{"compound": "Pb1 Ti2", "space_group": "Cmcm", "method": "GGA-PBEsol", "volume [Å³ per atom]": 18.5}
{"compound": "Bi1 Na1 Sr1 Zn1", "space_group": "F4̄3m", "method": "r2SCAN meta-GGA", "E_form [eV/atom]": -0.49}
{"compound": "Cu2 Ta5 V5", "space_group": "Pmmm", "system": "m/n superlattice, m = 1, n = 1", "method": "PET-OMAD-S (machine-learned potential)", "E_form [eV/atom]": 0.13}
{"compound": "ordered TiTa₀.₅Nb₀.₅Bi", "space_group": "P4mm", "system": "m/n superlattice, m = 1, n = 1", "method": "r2SCAN meta-GGA", "E_form [eV/atom]": 0.01}
{"compound": "Ba1 N3 Sc1", "space_group": "Pm3̄m", "method": "MN15-L", "theoretical bandgap [eV]": 0.00}
{"compound": "Bi1 In1 O8 V2", "space_group": "P2/c", "system": "m/n superlattice, m = 2, n = 2", "method": "sX-LDA", "strong-absorption onset (α = 10 μm⁻¹) [eV]": 3.530, "spectral reflectance at 589 nm [%]": 18.29, "589 nm refractive index": 2.494, "extinction coefficient k at 589 nm": 0.000, "193 nm refractive index": 2.575, "extinction coefficient k at 193 nm": 1.149}
{"compound": "trigonal BaSi₂", "space_group": "P3̄m1", "method": "WC", "electronic density of states near the Fermi level (within about 0.4 eV) [states/eV per atom]": 0.338}
{"compound": "Ge2 Ni1 Ru1 Sr1", "space_group": "I4̄m2", "method": "GGA-PBEsol", "E_form [eV/atom]": -0.52}
{"compound": "ordered Cd₀.₅Zn₀.₂₅Hg₀.₂₅S", "space_group": "Pc", "system": "m/n superlattice, m = 2, n = 2", "method": "r2SCAN meta-GGA", "volume [Å³ per atom]": 24.0}
{"compound": "ordered YCo₂Si₀.₅Ge₀.₅", "space_group": "C2/m", "system": "m/n superlattice, m = 2, n = 2", "method": "SevenNet-0 (machine-learned potential)", "shear modulus (VRH average) [GPa]": 47.89, "Hill-averaged Young's modulus [GPa]": 128.5, "ν_VRH": 0.341, "isotropic aggregate V_P [km s⁻¹]": 5.440, "polycrystalline transverse sound velocity [km s⁻¹]": 2.670, "Debye temperature from elastic constants [K]": 355.1}
{"compound": "Mn1 Rh5", "space_group": "Cmmm", "method": "GGA-PBEsol", "a-axis length [Å]": 3.768, "unit-cell edge length b [Å]": 11.28, "length of lattice vector c [Å]": 3.770, "crystal density [g/cm3]": 11.81, "mean nearest-neighbour distance [Å]": 2.644, "average distance between Rh and its 12 nearest neighbours [Å]": 2.665}
{"compound": "Ti2ZnN", "space_group": "R-3m", "method": "WC", "remark": "doubtful: it includes the strain energy of another functional's geometry", "E_form [eV/atom]": -1.24}
{"compound": "C15 ZrV2", "space_group": "Fd-3m", "method": "PET-MAD-S 1.6 (machine-learned potential)", "isotropic aggregate V_P [km s⁻¹]": 4.792, "polycrystalline transverse sound velocity [km s⁻¹]": 2.163, "Debye temperature from elastic constants [K]": 283.9, "experiment": "Debye temperature 219 K (Laves phase, calorimetric)"}
{"compound": "Mn1 Zn1 Zr2", "space_group": "P4/mmm", "method": "LAK", "remark": "doubtful: it includes the strain energy of another functional's geometry", "E_form [eV/atom]": 0.01}
{"compound": "ordered Hf₀.₅Zr₀.₅NiAuAl", "space_group": "P3̄m1", "system": "m/n superlattice, m = 2, n = 2", "method": "r2SCAN+rVV10", "electronic density of states near the Fermi level (within about 0.4 eV) [states/eV per atom]": 0.435}
{"compound": "Mg1 O4 Sr1", "space_group": "C2", "method": "GGA-PBEsol", "conduction-band effective mass [m_e]": 1.33}